Q: What does PET-MAD-S 1.6 (machine-learned potential) give for CsCl-type YZn (biaxially strained by +2% in the (111) plane, cell otherwise fixed)?
A: The lowest zone-center optical phonon frequency (negative if imaginary) is 128.8 cm-1.

Q: What does PET-OMAD-S (machine-learned potential) give for β-tin Si in I41/amd?
A: The lowest zone-center optical phonon frequency (negative if imaginary) is 139.3 cm-1.

Task: estimate the PET-OMat-S (machine-learned potential) result for hcp Os (biaxially strained by +0.75% in the (0001) plane).
Answer: lowest zone-center optical phonon frequency (negative if imaginary) 158.1 cm-1

Task: estimate the SevenNet-l3i5 (machine-learned potential) result for Al3As2Ga3P4 in Pmm2, No. 25.
Answer: lowest zone-center optical phonon frequency (negative if imaginary) 60.32 cm-1

Task: estimate the PET-OMat-S (machine-learned potential) result for Al2In3N2Sb3 in Imm2, No. 44.
Answer: lowest zone-center optical phonon frequency (negative if imaginary) 10.78 cm-1

Task: estimate the PBEsol result for AlGaP2 in Pmn2_1, No. 31 (biaxially strained by +3% in the (001) plane, cell otherwise fixed).
Answer: lowest zone-center optical phonon frequency (negative if imaginary) 100.8 cm-1, mean electronic dielectric constant ε_∞ 9.722 and zero-frequency electronic refractive index (directional average) 3.118

Task: estimate the PET-OMat-S (machine-learned potential) result for NbP4Ta3 in Pmmm, No. 47.
Answer: lowest zone-center optical phonon frequency (negative if imaginary) -147.8 cm-1

Task: estimate the PET-OMat-S (machine-learned potential) result for CGe2Sn3 in Imm2, No. 44.
Answer: lowest zone-center optical phonon frequency (negative if imaginary) 55.68 cm-1

Q: What does PBEsol give for CdSn3Te4 in P-43m, No. 215?
A: The lowest zone-center optical phonon frequency (negative if imaginary) is -30.28 cm-1.

Task: estimate the PET-OMat-S (machine-learned potential) result for Cd4SSe3 in P-43m, No. 215.
Answer: lowest zone-center optical phonon frequency (negative if imaginary) 43.85 cm-1

Task: estimate the GFN1-xTB (tight binding) result for AsGaInP in R3m, No. 160 (+0.75% strain applied along the [0001] axis).
Answer: lowest zone-center optical phonon frequency (negative if imaginary) 36.00 cm-1

Task: estimate the SevenNet-l3i5 (machine-learned potential) result for HfSi2 in Immm, No. 71 (remark: doubtful: it relaxed to a cell whose proportions differ from the given one's by over 8%).
Answer: lowest zone-center optical phonon frequency (negative if imaginary) 196.8 cm-1